First-principles data

With SevenNet-l3i5 (machine-learned potential), we obtain for Mg$_5$AlZn$_2$ in #38 (remark: doubtful: the cell and its end members may not have kept one structure) an energy of mixing from Mg5Al3 and Mg5Zn3 in the Amm2 structure of -2.571 meV/atom.